Calculated properties

With DFT (r2SCAN), we obtain for Al6 Ge2 Ir1 (#189) a field gradient Vzz (Ir) of 15.0 ×10²¹ V/m², a field gradient's asymmetry (Ir) of 0.00, a quadrupole coupling size (Ir) of 296 MHz and a highest NQR line (Ir) of 148 MHz.